Simulation summary

Within r²SCAN, an O atom (bonded to 1 In, 1 Ga and 1 Zn; 3.12 Å from the defect) at an O vacancy (charge +2; the missing O was bonded to 1 In, 1 Ga and 1 Zn; nearest metals In at 2.6 Å, Zn at 2.7 Å, Zn at 2.8 Å, Ga at 2.9 Å and In at 3.1 Å) in non-crystalline InGaZnO4 formed by cooling at 270 kelvin per picosecond (remark: such values missed their lab check; a learned potential made the glass; includes a lasting rearrangement of the glass) is found to have a quadrupole coupling C_Q of ¹⁷O of 5.04 MHz and a field-gradient asymmetry η of 0.14.